Calculated properties

CsScTe2 [P63/mmc], on the lattice of RbScTe2; RS-DDH; calculated smallest direct gap 2.267 eV